Computed values

Ruddlesden-Popper Sr<sub>2</sub>ZrO<sub>4</sub> [I4/mmm] by PET-OMAD-S (machine-learned potential) -> average volume per atom 15 Å³ per atom
Sr<sub>2</sub>HfZrO<sub>6</sub> [P4/mcc], -0.75% isotropic strain within the (001) plane by RPBE -> calculated energy gap 3.9 eV